First-principles data

Task: estimate the r²SCAN+rVV10 result for a surface F atom (bonded to Hf; accepting an H bond from N; 1.7 Å below the adsorbate-free surface's top heavy atom) beside intact adsorbed N2H4 on amorphous HfO2 with 6.7 F per nm² (coverage 0.84 per nm²) (remark: one small patch, and a learned potential made the glass; the surface is metastable, as it has a lower form; a bond of the surface opens).
Answer: d(F–Hf) 2.00 angstrom and H···A contact length of the accepted hydrogen bond (D = N) 1.98 angstrom